Calculated properties

When the reaction Mo(PhEt)2(g) + 16 O2(g) → Mo(s) + 16 CO2(g) + 10 H2(g) (PhEt: ethylbenzene) is calculated with optB88-vdW//rev-vdW-DF2 (remark: this method missed its lab check, putting depositions too far uphill), the ΔE$_{elec}$ of reaction is -62.63 eV, the Gibbs reaction energy at 200 °C, all gases at 1 bar each is -68.92 eV, the Gibbs reaction energy at 300 °C, all gases at 1 bar each is -69.94 eV and the Gibbs reaction energy at 400 °C, all gases at 1 bar each is -71.00 eV. When the reaction Ru(acac)2(CO)2(g) + 19/2 O2(g) → Ru(s) + 6 CO2(g) + 6 CO(g) + 7 H2O(g) (acac: acetylacetonate) is calculated with rev-vdW-DF2 (remark: this method missed its lab check, putting depositions too far uphill), the ΔE$_{elec}$ of reaction is -32.08 eV, the Gibbs reaction energy at 200 °C, all gases at 1 bar each is -38.33 eV, the Gibbs reaction energy at 300 °C, all gases at 1 bar each is -39.57 eV and the Gibbs reaction energy at 400 °C, all gases at 1 bar each is -40.80 eV.